CsHgLaTe3 (space group Cmcm) was studied in r2SCAN+rVV10, where its magnetic moment equals 0.00 μ_B/atom.